trigonal BaGe₄O₉ [No. 150], -1.6% (112̄0) biaxial strain by r2SCAN+rVV10 -> strain-induced change in total energy 3.782 meV/atom, avg. in-plane stress (+ = tension) -2.883 GPa
monoclinic AgCd₂GaTe₄ [No. 6] by HSE06 (remark: doubtful: it includes the strain energy of another functional's geometry) -> formation energy from the elements -0.43 eV atom⁻¹
monoclinic Cd₂HgS₂Te [No. 8] by r2SCAN -> hole effective mass (harmonic mean over directions) 0.169 m0
trigonal ordered Ga₀.₆₂₅Al₀.₃₇₅Te₀.₁₂₅Se₀.₈₇₅ [No. 156], at 3 gigapascals by rev-vdW-DF2 (remark: doubtful: the gap is so narrow that the bands may be inverted) -> hole effective mass (harmonic mean over directions) 0.272 m0
orthorhombic CrFeIr₂ [No. 47], +2% (001) biaxial strain by PBEsol (remark: doubtful) -> maximum first-shell Cr–neighbour separation r_max 2.703 Å, strain along the (001) plane normal -0.830 %
tetragonal Al₃CuP₂Se₂ [No. 115] by r2SCAN -> volume per atom 21.1 Å³/atom
dimorphite (As₄S₃) [No. 62], at 2 gigapascals by N12 -> calculated electronic band gap 1.69 eV
Co2Pt4AuCu [P4mm], +3% biaxial strain in the (110) plane by OFR2 -> net magnetization 0.61 μB per atom
C7H11NO5 [P-1], -1% uniaxial strain along [010] by HSE06+D3(BJ) (remark: doubtful) -> average electron effective mass 6.41 m0
tetragonal Cd₄MnRh₂ [No. 123] by r2SCAN (remark: doubtful: two programs disagree under PBEsol) -> crystallographic density Dx 9.082 g/cc
monoclinic Hf₃N₄Zr₂ [No. 12], +2.4% (001) biaxial strain by MACE-MPA-0 (machine-learned potential) -> volume per atom 13.6 Å³/atom
rhombohedral Co₂In₂Ni [No. 160] by PBEsol+SOC -> net magnetization 0.57 μB per atom
rhombohedral AgAl₆Co [No. 148] by HSE06 -> density of states N(E) averaged over approximately EF ± 0.2 eV 0.324 states/eV per atom
cubic CuIn₂Sn [No. 225], at 4 gigapascals by r2SCAN -> volume per atom 21.4 Å³/atom
orthorhombic In₃Rh₄Sc [No. 47] by PBEsol -> density of states N(E) averaged over approximately EF ± 0.2 eV 0.277 states/eV per atom
CdHg3Zn3Se7 [R3m] by mTASK -> calculated electronic band gap 0.82 eV